Computed values

Compound & Symmetry & Theory & L* (CIELAB colour) & a* coordinate in CIELAB color space & b* & Chroma (C*_ab) \\
\hline
Mg-Ti-Zn compound Mg2TiZn6 & P6/mmm & DFT-r2SCAN & 84 & 0.00 & -1 & 1 \\
titanium tantalum phosphide (Ti2TaP2) & P4/mbm & DFT-r2SCAN & 76 & 3 & 4 & 5 \\
Ta-Pt-Cu compound TaPt14Cu & P4/mmm & DFT-r2SCAN & 87 & 0.00 & 2 & 2 \\
Ag4Ge2Te5 & R-3m & r2SCAN+rVV10 & 80 & -3 & -3 & 4 \\
LaAlGe & P63/mmc & DFT-r2SCAN & 73 & 3 & 3 & 4 \\
CrMnIrGa & F-43m & DFT-r2SCAN & 76 & 1 & 9 & 9 \\
Fe-Co compound Fe3Co & Pmma & DFT-r2SCAN & 78 & 1 & 2 & 2 \\
CoPt6Zn & P4/mmm & DFT-r2SCAN & 86 & 1 & 4 & 4 \\
Ca-Cu-Ga compound Ca3Cu4Ga4 & I-43m & DFT-r2SCAN & 82 & -5 & 2 & 5 \\
niobium nickel nitride (Nb4Ni2N) & Fd-3m & DFT-r2SCAN & 78 & 1 & 2 & 2 \\
Co-Pd-Au compound CoPdAu & P4/nmm & DFT-r2SCAN & 84 & 1 & 6 & 6 \\
Ir5Pt & Cmmm & DFT-r2SCAN & 89 & 1 & 0.00 & 1 \\
LaMgAg2 & Amm2 & DFT-r2SCAN & 81 & 1 & 7 & 7 \\
Ca-Au-In compound Ca3Au4In2 & C2/m & DFT-r2SCAN & 81 & -5 & 2 & 5 \\
AuBi2As & R-3m & r2SCAN+rVV10 & 95 & 0.00 & 0.00 & 0.00 \\
Lu-Th-Pd compound LuThPd2 & Amm2 & DFT-r2SCAN & 74 & -1 & 4 & 4 \\
Nb-Ir-Au-Zn compound NbIrAuZn & P4mm & DFT-r2SCAN & 80 & -3 & 3 & 4 \\
Sm-Pd-In compound Sm2Pd2In & P4/mbm & DFT-r2SCAN & 74 & 2 & -1 & 2 \\
Pt-Au-Zn compound PtAuZn2 & Cmmm & DFT-r2SCAN & 82 & 1 & 13 & 14 \\
Hf-Ti-Fe compound HfTiFe2 & P4/mmm & DFT-r2SCAN & 80 & 2 & -1 & 2 \\
Ru2Sr2BP2 & C2/m & DFT-r2SCAN & 67 & 2 & -4 & 4 \\
rhodium copper boride (Rh3CuB2) & C2/m & DFT-r2SCAN & 79 & 0.00 & 6 & 6 \\
Ta-Pd-Cu compound TaPd2Cu & Pmmn & DFT-r2SCAN & 79 & 0.00 & 1 & 1 \\
MgTiNiPt & F-43m & DFT-r2SCAN & 75 & 9 & -2 & 9 \\